Calculations on Y4NS3 (I4/mmm) with BEEF-vdW yield a heat of formation of -1.89 eV per atom. Calculations on Pb4BeSSe4 (R3m) with r²SCAN yield a heat of formation of -0.50 eV per atom. With GGA-PBEsol, we obtain for RhPd3Ti4La2 (Amm2) (remark: doubtful: it relaxed to a cell whose proportions differ from the given one's by over 8%) a heat of formation of -0.49 eV per atom. With r²SCAN+SOC, we obtain for La2CaAl (P4/mmm) a heat of formation of -0.15 eV per atom. With LAK, we obtain for Ru2YGeP (I4mm) (remark: doubtful: it includes the strain energy of another functional's geometry) a heat of formation of -0.93 eV per atom. Calculations on Ca2SrTi2O7 (I4/mmm) with MACE-MPA-0 (machine-learned potential) yield a heat of formation of -3.25 eV per atom. With r²SCAN, we obtain for Ag3Sb11 (Cm) a heat of formation of 0.09 eV per atom. With SCAN, we obtain for MoAgGa2 (P4/mmm) a heat of formation of 0.02 eV per atom. Calculations on Zn2Rb2OS2 (C2/m) with HSE yield a heat of formation of -1.24 eV per atom. Calculations on GaZnScCa (F-43m) with HSE (remark: doubtful: it includes the strain energy of another functional's geometry) yield a heat of formation of -0.37 eV per atom. Calculations on Ga2In2PSbAsN (Pm) with GGA-PBEsol yield a heat of formation of -0.04 eV per atom. Calculations on BeCdZn2Se4 (Cm) with PET-MAD-S 1.6 (machine-learned potential) yield a heat of formation of -0.82 eV per atom. Calculations on Al4Ga2ZnLa (P4/mmm) with r²SCAN yield a heat of formation of -0.33 eV per atom. With GGA-PBEsol, we obtain for SnPdAu2 (R3m) a heat of formation of -0.10 eV per atom. Calculations on Mo3V (Immm) with HSE yield a heat of formation of -0.12 eV per atom. With SCAN+rVV10, we obtain for La2ZnAl3 (R-3m) a heat of formation of -0.52 eV per atom. With r²SCAN, we obtain for Ni2C (P-62m) a heat of formation of 0.35 eV per atom. Calculations on AlNiFeTa (F-43m) with r²SCAN yield a heat of formation of -0.37 eV per atom. Calculations on MgLaNO (P4/mmm) with HSE yield a heat of formation of -1.81 eV per atom. With PET-OMAD-S (machine-learned potential), we obtain for PtZrGe (P63mc) a heat of formation of -1.02 eV per atom. With PET-MAD-S 1.6 (machine-learned potential), we obtain for Mg2Ba2Se3S (Pmm2) a heat of formation of -1.98 eV per atom. With SevenNet-l3i5 (machine-learned potential), we obtain for Al3Ga4P3Sb4 (R3m) a heat of formation of -0.24 eV per atom. Calculations on Sc4CaSrO8 (F-43m) with r²SCAN+D3(BJ)-ATM yield a heat of formation of -3.67 eV per atom. With r²SCAN, we obtain for Bi3Pb2Zn2As (C2) a heat of formation of 0.04 eV per atom.